Calculated properties

- SnPt4Se10 (P-3m1), S substituting for Se (site 5 of 5), 10% S: OFR2 mean density of states in a window of roughly ±0.4 eV centred on E_F 0.179 states/eV per atom
- Heusler ZrCo2Al: LDA mean density of states in a window of roughly ±0.4 eV centred on E_F 0.725 states/eV per atom, spin polarization around the Fermi energy 15.28 %, maximum local spin moment 0.443 Bohr magnetons
- Ti2V2W3 (R-3m): HSE06 mean density of states in a window of roughly ±0.4 eV centred on E_F 0.999 states/eV per atom
- TiTaGe (P31m), Nb_Ti center, 1 of 9 replaced: AM05 mean density of states in a window of roughly ±0.4 eV centred on E_F 0.815 states/eV per atom
- Y4ZnN3 (P63/mmc): r2SCAN mean density of states in a window of roughly ±0.4 eV centred on E_F 0.394 states/eV per atom
- LaNiO2 (P4/mmm), Ce substituting for La, 1 in 8: r2SCAN mean density of states in a window of roughly ±0.4 eV centred on E_F 0.197 states/eV per atom, spin polarization around the Fermi energy 58.76 %, maximum local spin moment 0.900 Bohr magnetons
- tetragonal Pt2Si, Sn_Pt center, 1 of 16 replaced: r²SCAN+rVV10 mean density of states in a window of roughly ±0.4 eV centred on E_F 0.351 states/eV per atom
- Ca2RhZn3 (P63/mmc): r²SCAN+SOC mean density of states in a window of roughly ±0.4 eV centred on E_F 0.485 states/eV per atom